{"formula": "NV⁻ center in diamond with Ge at the back site under (+1.8, −0.2, 0)% strain", "xc": "PBE (216 sites)", "zero-field splitting D [MHz]": 1958, "contact coupling a of ¹³C at C1 [MHz]": 143, "dipolar coupling b of ¹³C at C1 [MHz]": 26.3}
{"formula": "NV⁻ center in 3C-SiC with C at a back site", "xc": "PBE (216 sites)", "zero-field splitting D [MHz]": 965.5, "rhombic splitting E [MHz]": 201, "contact coupling a of ¹³C at C1 [MHz]": 51.7}